{"compound": "the reaction MoI4* + Al* → MoI3* + AlI* on Mo(110) precovered with 14.3 Al per nm²", "system": "1.12 nm² cell", "method": "rev-vdW-DF2", "molybdenum-iodine distance in the activated complex (bond being broken) [Å]": 3.53, "r(I···Al) of the newly forming bond in the transition structure [Å]": 2.70, "ν_imag of the transition state (magnitude, slab frozen) [cm^-1]": 43, "q_ads(TS), net Bader charge [e]": -2.21, "ZPE(TS) − ZPE(reactant state) [eV]": -0.01}